Calculated properties

the gas-phase reaction GaH3(NH2Me) → GaH3 + MeNH2 was studied in a collision-limit estimate on PBE0-D3(BJ) (remark: not checked against measurements), where its maximum possible log10 k∞ at 200 °C, k∞ in s⁻¹ equals 6.2, its maximum possible log10 k∞ at 300 °C, k∞ in s⁻¹ equals 8.1 and its maximum possible log10 k∞ at 400 °C, k∞ in s⁻¹ equals 9.4. Within a collision-limit estimate on PBE0-D3(BJ), the gas-phase reaction [MoH4]2 → 2 MoH4 (remark: not checked against measurements) is found to have a maximum possible log10 k∞ at 200 °C, k∞ in s⁻¹ of -7.6, a maximum possible log10 k∞ at 300 °C, k∞ in s⁻¹ of -3.5 and a maximum possible log10 k∞ at 400 °C, k∞ in s⁻¹ of -0.6. the gas-phase reaction ZnCpMe → ZnCp + Me was studied in a collision-limit estimate on r2SCAN-D4//PBE0-D3(BJ) (remark: not checked against measurements), where its maximum possible log10 k∞ at 200 °C, k∞ in s⁻¹ equals -12.9, its maximum possible log10 k∞ at 300 °C, k∞ in s⁻¹ equals -7.4 and its maximum possible log10 k∞ at 400 °C, k∞ in s⁻¹ equals -3.5. Within a collision-limit estimate on r2SCAN-D4//PBE0-D3(BJ), the gas-phase reaction SnMe3(NEtMe) → SnMe2(NEtMe) + Me (remark: not checked against measurements) is found to have a maximum possible log10 k∞ at 200 °C, k∞ in s⁻¹ of -8.2, a maximum possible log10 k∞ at 300 °C, k∞ in s⁻¹ of -3.6 and a maximum possible log10 k∞ at 400 °C, k∞ in s⁻¹ of -0.3. the gas-phase reaction SiCl3(NEtMe) → SiCl3 + NEtMe was studied in a collision-limit estimate on ωB97M(2)//PBE0-D3(BJ) (remark: not checked against measurements), where its maximum possible log10 k∞ at 200 °C, k∞ in s⁻¹ equals -26.0, its maximum possible log10 k∞ at 300 °C, k∞ in s⁻¹ equals -18.0 and its maximum possible log10 k∞ at 400 °C, k∞ in s⁻¹ equals -12.4. Within a collision-limit estimate on ωB97M-V//PBE0-D3(BJ), the gas-phase reaction GaMe2(NC4H8) → GaMe2 + NC4H8 (NC4H8: pyrrolidino) (remark: not checked against measurements) is found to have a maximum possible log10 k∞ at 200 °C, k∞ in s⁻¹ of -16.7, a maximum possible log10 k∞ at 300 °C, k∞ in s⁻¹ of -10.4 and a maximum possible log10 k∞ at 400 °C, k∞ in s⁻¹ of -6.0. the gas-phase reaction WCl5(NH2Me) → WCl5 + MeNH2 was studied in a collision-limit estimate on CCSD(T)//PBE0-D3(BJ) (remark: not checked against measurements; spin-orbit coupling is treated only roughly), where its maximum possible log10 k∞ at 200 °C, k∞ in s⁻¹ equals 3.6, its maximum possible log10 k∞ at 300 °C, k∞ in s⁻¹ equals 6.1 and its maximum possible log10 k∞ at 400 °C, k∞ in s⁻¹ equals 7.9. Within a collision-limit estimate on r2SCAN-D4//PBE0-D3(BJ), the gas-phase reaction ZnCl(NEtMe) → ZnCl + NEtMe (remark: not checked against measurements) is found to have a maximum possible log10 k∞ at 200 °C, k∞ in s⁻¹ of -10.4, a maximum possible log10 k∞ at 300 °C, k∞ in s⁻¹ of -5.3 and a maximum possible log10 k∞ at 400 °C, k∞ in s⁻¹ of -1.8. the gas-phase reaction Ge(NMe2)2(OH)2 → Ge(NMe2)2(OH) + OH was studied in a collision-limit estimate on ωB97M-V//PBE0-D3(BJ) (remark: not checked against measurements), where its maximum possible log10 k∞ at 200 °C, k∞ in s⁻¹ equals -29.0, its maximum possible log10 k∞ at 300 °C, k∞ in s⁻¹ equals -20.7 and its maximum possible log10 k∞ at 400 °C, k∞ in s⁻¹ equals -14.9. Within a collision-limit estimate on PBE0-D3(BJ), the gas-phase reaction Ru(chd)(CO)3 → Ru(CO)3 + chd (chd: 1,3-cyclohexadiene) (remark: not checked against measurements) is found to have a maximum possible log10 k∞ at 200 °C, k∞ in s⁻¹ of -9.0, a maximum possible log10 k∞ at 300 °C, k∞ in s⁻¹ of -3.8 and a maximum possible log10 k∞ at 400 °C, k∞ in s⁻¹ of -0.2. Within a collision-limit estimate on ωB97M(2)//PBE0-D3(BJ), the gas-phase reaction CoMe(CO)4 → Co(CO)4 + Me (remark: not checked against measurements; far from the other functionals) is found to have a maximum possible log10 k∞ at 200 °C, k∞ in s⁻¹ of -6.4, a maximum possible log10 k∞ at 300 °C, k∞ in s⁻¹ of -2.0 and a maximum possible log10 k∞ at 400 °C, k∞ in s⁻¹ of 1.1. Within a collision-limit estimate on CCSD(T)//PBE0-D3(BJ), the gas-phase reaction NbCl5(py) → NbCl5 + pyridine (py: pyridine) (remark: not checked against measurements) is found to have a maximum possible log10 k∞ at 200 °C, k∞ in s⁻¹ of 5.9, a maximum possible log10 k∞ at 300 °C, k∞ in s⁻¹ of 8.1 and a maximum possible log10 k∞ at 400 °C, k∞ in s⁻¹ of 9.7. the gas-phase reaction FeCpI(CO)2 → FeCp(CO)2 + I was studied in a collision-limit estimate on PBE0-D3(BJ) (remark: not checked against measurements), where its maximum possible log10 k∞ at 200 °C, k∞ in s⁻¹ equals -3.6, its maximum possible log10 k∞ at 300 °C, k∞ in s⁻¹ equals 0.0 and its maximum possible log10 k∞ at 400 °C, k∞ in s⁻¹ equals 2.6. the gas-phase reaction PtI3 → PtI2 + I was studied in a collision-limit estimate on CCSD(T)//PBE0-D3(BJ) (remark: not checked against measurements; spin-orbit coupling is treated only roughly; a large T1 diagnostic; the program warned about an electronic state), where its maximum possible log10 k∞ at 200 °C, k∞ in s⁻¹ equals -2.0, its maximum possible log10 k∞ at 300 °C, k∞ in s⁻¹ equals 0.9 and its maximum possible log10 k∞ at 400 °C, k∞ in s⁻¹ equals 3.0. the gas-phase reaction CuCp(PF3) → CuCp + PF3 was studied in a collision-limit estimate on ωB97M-V//PBE0-D3(BJ) (remark: not checked against measurements; unsure, as CCSD(T) disagrees), where its maximum possible log10 k∞ at 200 °C, k∞ in s⁻¹ equals 0.4, its maximum possible log10 k∞ at 300 °C, k∞ in s⁻¹ equals 3.7 and its maximum possible log10 k∞ at 400 °C, k∞ in s⁻¹ equals 6.0. the gas-phase reaction Mo(tBu)F5 → MoF5 + tBu was studied in a collision-limit estimate on ωB97M-V//PBE0-D3(BJ) (remark: not checked against measurements; unsure, as CCSD(T) disagrees; at the collision or kT/h limit), where its maximum possible log10 k∞ at 400 °C, k∞ in s⁻¹ equals 13.1. the gas-phase reaction ReF → Re + F was studied in a collision-limit estimate on ωB97M(2)//PBE0-D3(BJ) (remark: not checked against measurements; a ground state's spin is unsure), where its maximum possible log10 k∞ at 200 °C, k∞ in s⁻¹ equals -30.1, its maximum possible log10 k∞ at 300 °C, k∞ in s⁻¹ equals -22.2 and its maximum possible log10 k∞ at 400 °C, k∞ in s⁻¹ equals -16.7. the gas-phase reaction [Ga(NMe2)]2 → 2 Ga(NMe2) was studied in a collision-limit estimate on CCSD(T)//PBE0-D3(BJ) (remark: not checked against measurements), where its maximum possible log10 k∞ at 200 °C, k∞ in s⁻¹ equals 8.5, its maximum possible log10 k∞ at 300 °C, k∞ in s⁻¹ equals 10.2 and its maximum possible log10 k∞ at 400 °C, k∞ in s⁻¹ equals 11.4. Within a collision-limit estimate on ωB97M(2)//PBE0-D3(BJ), the gas-phase reaction GaF2Cl → GaFCl + F (remark: not checked against measurements) is found to have a maximum possible log10 k∞ at 200 °C, k∞ in s⁻¹ of -38.1, a maximum possible log10 k∞ at 300 °C, k∞ in s⁻¹ of -28.4 and a maximum possible log10 k∞ at 400 °C, k∞ in s⁻¹ of -21.6. the gas-phase reaction SnH3(OH) → SnH2(OH) + H was studied in a collision-limit estimate on CCSD(T)//PBE0-D3(BJ) (remark: not checked against measurements), where its maximum possible log10 k∞ at 200 °C, k∞ in s⁻¹ equals -17.9, its maximum possible log10 k∞ at 300 °C, k∞ in s⁻¹ equals -11.9 and its maximum possible log10 k∞ at 400 °C, k∞ in s⁻¹ equals -7.6. Within a collision-limit estimate on ωB97M-V//PBE0-D3(BJ), the gas-phase reaction GeH3F → GeH3 + F (remark: not checked against measurements) is found to have a maximum possible log10 k∞ at 200 °C, k∞ in s⁻¹ of -40.1, a maximum possible log10 k∞ at 300 °C, k∞ in s⁻¹ of -30.1 and a maximum possible log10 k∞ at 400 °C, k∞ in s⁻¹ of -23.1. the gas-phase reaction MoO2Cl2(NMe3) → MoO2Cl2 + NMe3 was studied in a collision-limit estimate on ωB97M-V//PBE0-D3(BJ) (remark: not checked against measurements), where its maximum possible log10 k∞ at 200 °C, k∞ in s⁻¹ equals 9.7, its maximum possible log10 k∞ at 300 °C, k∞ in s⁻¹ equals 11.3 and its maximum possible log10 k∞ at 400 °C, k∞ in s⁻¹ equals 12.4. the gas-phase reaction [Cu(NEt2)]2 → 2 Cu(NEt2) was studied in a collision-limit estimate on ωB97M(2)//PBE0-D3(BJ) (remark: not checked against measurements), where its maximum possible log10 k∞ at 200 °C, k∞ in s⁻¹ equals -10.3, its maximum possible log10 k∞ at 300 °C, k∞ in s⁻¹ equals -5.1 and its maximum possible log10 k∞ at 400 °C, k∞ in s⁻¹ equals -1.4. the gas-phase reaction LiEt → Li + Et was studied in a collision-limit estimate on ωB97M(2)//PBE0-D3(BJ) (remark: not checked against measurements), where its maximum possible log10 k∞ at 200 °C, k∞ in s⁻¹ equals -1.8, its maximum possible log10 k∞ at 300 °C, k∞ in s⁻¹ equals 1.4 and its maximum possible log10 k∞ at 400 °C, k∞ in s⁻¹ equals 3.6.